Computed values

At the RPBE//r2SCAN+rVV10 level, the reaction Zn* + 2 F* + DME(g) → Zn vacancy + ZnF2(DME)(g) (DME = 1,2-dimethoxyethane) at a top Zn atom (originally bonded to 4 F and 1 O) on (10-10) surface of fluorinated wurtzite-type ZnO, 11.9 F atoms/nm² (simulation cell with a 1.34 nm² cross-section parallel to the surface) (remark: not checked against measurements; the surface is metastable, as it has a lower form) shows an overall reaction energy per atom removed of 0.94 eV. According to rev-vdW-DF2//r2SCAN+rVV10, the reaction Al* + 3 F* + 3 CH4(g) → Al vacancy + Al(CH3)3(g) + 3 HF(g) at a top Al atom (originally bonded to 5 F) on (11-20)-oriented α-AlF3 (simulation cell with a 1.39 nm² cross-section parallel to the surface) (remark: r2SCAN+rVV10 missed its lab check on which materials etch) has an overall reaction energy per atom removed of 9.25 eV.